crystal, symmetry, system, method, remark, result
BaCo2F6, P-31m, -, PBEsol+SOC, -, largest local spin magnetic moment μ_spin 2.675 Bohr magnetons; largest magnitude of the atomic orbital moment μL 0.159 Bohr magnetons
NiTeO4, Imma, -, TASK, not the ground state, largest local spin magnetic moment μ_spin 1.666 Bohr magnetons
CaV2O5, Pmmn, -, r²SCAN, not the ground state, largest local spin magnetic moment μ_spin 0.780 Bohr magnetons
K2TlFeO4, I-4, "Pb_Fe defect, 1 in 4", r²SCAN, not the ground state, largest local spin magnetic moment μ_spin 3.943 Bohr magnetons
CaRuO4, I4_1/amd, -, rVV10, -, largest local spin magnetic moment μ_spin 0.998 Bohr magnetons
ScCo, Pm-3m, "(110) surface, 13.0 Å film", GGA-PBEsol, -, largest local spin magnetic moment μ_spin 0.079 Bohr magnetons
NaMg15C24, Cm, -, r²SCAN, "doubtful: the moment doesn't fit the electron count, so bands are partly filled on this k-mesh", largest local spin magnetic moment μ_spin 0.049 Bohr magnetons
Al2O3, Cm, "V_Al[0] defect, 30-atom cell", r²SCAN, doubtful, largest local spin magnetic moment μ_spin 0.793 Bohr magnetons